First-principles data

[r2SCAN molecular dynamics] α-quartz SiO2(0001) with 9.7 F per nm², recoil ejection of O from the surface, O atom 1.87 Å below the topmost atom, with 2 O-Si bonds to the surface, 12.62 eV recoil along the outward surface normal, 1.44 nm² cell, 0 K, single trajectory: magnetic moment within the O's atomic spheres (at 4.5 fs) = 0.00 μB, magnetic moment within the O's atomic spheres (at 9.67 fs) = 0.00 μB, magnetic moment within the O's atomic spheres (at 16.24 fs) = 0.44 μB, magnetic moment within the O's atomic spheres (at 25.05 fs) = 1.19 μB, magnetic moment within the O's atomic spheres (at 34.27 fs) = 1.31 μB, magnetic moment within the O's atomic spheres (at 48.98 fs) = 1.40 μB